Calculated properties

Compound & Case & Method & Remark & pre-reaction IR intensity summed over their stretching modes, with the field perpendicular to the surface [km/mol] \\
\hline
Si(111) with 100% of its topmost atoms present as Si–H (one H each) & cell's unreacted Si-H bonds (4, held in place) around the step Si-H* + SiMe3(NMe2) → Si-SiMe3* + HNMe2, computational cell 1.2 nm² in area & PBEsol Born charges & not checked against measurements; rough, from few k-points & 46 \\